| Formula | Space group | System | Functional | Formation energy [eV/atom] |
|---|---|---|---|---|
| H₄K₂NiRb₂ | I4/mmm | - | r²SCAN+rVV10 | -0.1 |
| CsS₂Tm | R3̄m | - | r²SCAN+rVV10 | -2.2 |
| Ba₃CaMn₃O₉ | P6̄m2 | - | r²SCAN+U | -2.6 |
| AlFe₆Si | P4/mmm | - | DFT (r2SCAN) | -0.1 |
| F₄MnRb | P4/mmm | - | DFT-PBE | -2.6 |
| Ba₃O₆W | P1̄ | - | DFT (r2SCAN) | -2.9 |
| LiMgPt2 | P4/mmm | no spin | DFT (r2SCAN) | -0.7 |
| Ge₂MgOs | P4₂/mnm | - | DFT (r2SCAN) | 0.0 |